transition-state theory on HSE06-D3(BJ)//r²SCAN+rVV10 predicts that the reaction GaCH3(g) + H* → GaH(CH3)* (insertion in a surface bond) at a surface Ge atom on H-terminated Ge(001)-(2×1) (surface cell area 2.56 nm²) (remark: not checked against measurements; a lower path may exist) has a decadic logarithm of the rate per available site in 1/s, from the gas phase over the barrier, at 1 Torr and 300 °C of 1.1, a decadic logarithm of the rate per available site in 1/s, from the gas phase over the barrier, at 1 Torr and 400 °C of 1.4, a decadic logarithm of the rate per available site in 1/s, from the gas phase over the barrier, at 1 Torr and 500 °C of 1.6, a log10(k/s⁻¹) from the adsorbed state at 300 °C of 5.2, a log10(k/s⁻¹) from the adsorbed state at 400 °C of 6.2 and a log10(k/s⁻¹) from the adsorbed state at 500 °C of 7.0. transition-state theory on RPBE//r²SCAN+rVV10 predicts that the reaction O-Si(NMe2)3* + NH3 → O-Si(NH2)(NMe2)2* + HNMe2 (co-reactant's ligand exchange; following O-H* + Si(NMe2)4 → O-Si(NMe2)3* + HNMe2; the grafted Si is bonded to one O of the surface) on low-cristobalite SiO2(101) carrying 4.9 single (Q³) SiOH groups per 100 Å² (1.63 nm² surface cell) (remark: r2SCAN+rVV10 missed its lab check on barriers; a higher saddle may lie on the way) has a decadic logarithm of the rate of passage over the barrier (s⁻¹ per empty site) starting from gas at 1 Torr and 100 °C of -21.6, a decadic logarithm of the rate of passage over the barrier (s⁻¹ per empty site) starting from gas at 1 Torr and 200 °C of -16.9, a decadic logarithm of the rate of passage over the barrier (s⁻¹ per empty site) starting from gas at 1 Torr and 300 °C of -13.9, a decadic logarithm of the rate of passage over the barrier (s⁻¹ per empty site) starting from gas at 1 Torr and 400 °C of -11.7, a log10(k/s⁻¹) from the adsorbed state at 100 °C of -15.0 and a log10(k/s⁻¹) from the adsorbed state at 200 °C of -9.7. transition-state theory on HSE06-D3(BJ)//r²SCAN+rVV10 predicts that the reaction N-SiH(NMe2)2* + NH2 → N-SiH(NMe2)(NMeCH2)* + NH3 (hydrogen abstraction by a radical; following N-H* + SiH(NMe2)3 → N-SiH(NMe2)2* + HNMe2; the grafted Si is bonded to one NH of the surface) on β-phase Si3N4(0001) at coverages of 6.0 NH2 nm⁻² and 6.0 NH nm⁻² (1.50 nm² surface cell) (remark: not checked against measurements; a lower path may exist) has a decadic logarithm of the rate of passage over the barrier (s⁻¹ per empty site) starting from gas at 1 Torr and 100 °C of 3.7, a decadic logarithm of the rate of passage over the barrier (s⁻¹ per empty site) starting from gas at 1 Torr and 200 °C of 3.6, a decadic logarithm of the rate of passage over the barrier (s⁻¹ per empty site) starting from gas at 1 Torr and 300 °C of 3.6 and a decadic logarithm of the rate of passage over the barrier (s⁻¹ per empty site) starting from gas at 1 Torr and 400 °C of 3.6.